When SiCO4 [P2_1, no. 4] (under biaxial strain of +0.8% in the (010) plane) is calculated with LDA, the calculated bandgap energy is 6.7 eV.
When AsGaB2N4 [Pm, no. 6] is calculated with MACE-MPA-0 (machine-learned potential), the lowest q = 0 optical phonon frequency ν_opt (minus sign if imaginary) is 138.4 cm⁻¹.
We ran vdW-DF-C09 on SrSnNb2O6 [P4/mmm] and found that its enthalpy of formation is -2.7 eV atom⁻¹.
We ran WC on Sn3GeSe4 [I4/mmm, no. 139] (remark: doubtful: it includes the strain energy of another functional's geometry) and found that its energy relative to the ordered P4/mmm structure is -1.028 meV/atom.
When rhombohedral BaTiO3 [R3m] (at 10 GPa) is calculated with B3LYP, the calculated bandgap energy is 3.8 eV. Measurements on BaTiO3 (P4mm) find a band gap of 3.3 eV (n-type).
When strontium hafnium selenide [P4mm, no. 99] is calculated with r²SCAN, the conduction-band effective mass is 0.25 m_e.
When MoWC2O2 [Cm, no. 8] (uniaxially strained by -1% along [010]) is calculated with PBE+D3(BJ), the average DOS within approximately ±0.2 eV of the Fermi level is 0.285 states/eV per atom, the ΔE vs. the undeformed cell is 1.660 meV/atom and the uniaxial stress (+ tensile, − compressive) is -4.523 GPa.
When a sheet of SnGeSeTe is calculated with LDA (remark: doubtful), the EA is 3.7 eV.